Compound	Case	Functional	Relative contribution of the named vibration to the band [%]
α-cristobalite SiO$_2$(101) with a single-silanol density of 4.9 nm⁻²	band of the bend of OH bonded to Si (mixed with the Si-O stretch of OH bonded to Si; motion of the slab's own bonds; the higher in wavenumber of 2 such; one mode per cell) at the reacting site before the step O-MoCl4* + BEt3 → O-MoEtCl3* + BEt2Cl (earlier: MoCl5 binds at O-H and loses Cl as HCl), in-plane cell area of 1.6 nm²	r2SCAN+rVV10	58